Simulation summary

| Formula | Symmetry | System | Theory | Energy released on O2 uptake [eV per molecule] | First-step gravimetric O2 capacity [%] |
|---|---|---|---|---|---|
| TaPt | P4/mmm | species: O2 | r2SCAN meta-GGA | 8.40 | 5.3 |